First-principles data

Q: What does DFT (PBEsol) give for Y2BaO4 (space group Fd-3m, no. 227) ((110) in-plane biaxial strain of +0.75%)?
A: The calculated band gap is 3.31 eV.

Task: estimate the optB88-vdW result for Al4Nb (space group R-3m, no. 166).
Answer: calculated band gap 0.00 eV

Q: What does hybrid DFT (HSE06) give for CsK2Au3Br6 (space group C2/m)?
A: The calculated band gap is 4.45 eV.

Task: estimate the hybrid DFT (HSE06) result for SrZn2GaSi (space group I4mm) (+0.8% uniaxial strain along [100]).
Answer: calculated band gap 0.00 eV

Task: estimate the BLYP result for Pd3Sn (space group Pmmn).
Answer: calculated band gap 0.00 eV

Q: What does DSH give for Zn3PbSSe3 (space group P3m1, no. 156)?
A: The calculated band gap is 1.76 eV.

Q: What does DFT (LDA) give for BaCu3O4 (space group Cmmm) (+4.5% uniaxial strain along [001])?
A: The calculated band gap is 0.00 eV.

Task: estimate the DFT (PBEsol) result for InAuTi (space group F-43m, no. 216).
Answer: calculated band gap 0.42 eV

Task: estimate the DFT (PBEsol) result for 4H-ZnS (-1% uniaxial strain parallel to [11-20]).
Answer: calculated band gap 2.09 eV
In the lab, unstrained ZnS (4H, P63mc) shows a band gap of 3.85 eV.

Q: What does hybrid DFT (HSE06) give for ordered MgS0.5Se0.5 (space group P-4m2, no. 115)?
A: The calculated band gap is 3.86 eV.

Task: estimate the GW (G₀W₀@r²SCAN) result for CaInSCl (space group R3m).
Answer: calculated band gap 3.52 eV

Task: estimate the TASK result for ordered Ga0.5Al0.5N (space group P4/nmm, no. 129) (+1.5% shear deformation between [110] and [001]).
Answer: calculated band gap 3.50 eV